Calculated properties

compound  case  theory  remark  ΔE_B(Ta 4f7/2) relative to the substrate line [eV]  initial-state part of BE(Ta 4f7/2) − BE(substrate Ta 4f7/2) [eV]  Ta 4f7/2 final-state shift vs. the substrate line [eV]
clean c-TaN(100) with a distorted structure  surface Ta atom (bonded to 5 N, and to Si of the adsorbate; 0.6 Å below the adsorbate-free surface's top heavy atom) beside reacted SiH2Cl2 (split into ClH2Si (on Ta) and Cl (on Ta)), 0.65 nm⁻² coverage  r²SCAN ΔSCF on r²SCAN+rVV10 geometries  its lab check passed, but had no case like this; the thin slab distorts; the surface is metastable, as it has a lower form; the slab is probably too thin, so it may be 0.4 eV off; other products may be lower  -0.43  -0.55  0.12